Simulation summary

Calculations on the (110) surface of MnAgZn in P4/nmm (5.9 Å film) with HSE06 yield a computed E_gap of 0.0 eV.
With HSE06@PBE, we obtain for GaAlSb2 in Cm a computed E_gap of 1.1 eV.